Simulation summary

crystal, method, remark, log10 of the forward rate constant in s⁻¹ (200 °C), log10 of the forward rate constant in s⁻¹ (300 °C), log10 of the forward rate constant in s⁻¹ (400 °C), "log10 of the backward rate constant in s⁻¹ (300 °C, per site at unit coverages)"
Ti(N(CH3)2)Cl2* → TiCl2* + N(CH3)2* on the Al-terminated γ-TiAl(110) surface, harmonic transition-state theory on RPBE//rev-vdW-DF2, may include the slab's own magnetism, 4.3, 5.8, 6.9, 7.7